Calculated properties

## L12 Zr3Al(111), t_film = 7.6 Å
DFT (PBE) results
work function: 4.0 eV

## BiSbTe3 (R3m)
PBE+D3(BJ) results
unit cell dimension a: 4.322 angstrom
unit-cell edge length c: 29.98 angstrom
ρ: 7.331 g/cm^3
avg. NN distance r_NN: 3.058 angstrom
average interlayer spacing: 9.992 angstrom

## Pt3In2 (P63/mmc)
PET-OMat-S (machine-learned potential) results
formation energy: -0.5 eV/atom

## alpha-SnS(110) (Pnma), t_film = 5.7 Å
DFT (PBE) results
avg. NN distance r_NN: 2.518 angstrom
film thickness t from the outermost nuclear positions: 4.475 angstrom
minimum nearest-neighbour distance: 2.402 angstrom

## HfZr5Au2Ag (Fmm2)
SevenNet-0 (machine-learned potential) results
incompressibility: 113 GPa

## PdNiGe2 (Pmn21)
DFT (PBE) results
formation energy: -0.3 eV/atom

## Mn6TeSe5 (R32), neutral selenium vacancy (VSe) (site 2 of 2), vs. pure elements, 24 atoms/cell
AM05 results
remark: doubtful: it includes the strain energy of another functional's geometry
defect formation enthalpy ΔH_f: 3.7 eV

## hexagonal LaCl3(0001), t_film = 8.6 Å
HSE06 hybrid DFT results
ionization energy: 8.0 eV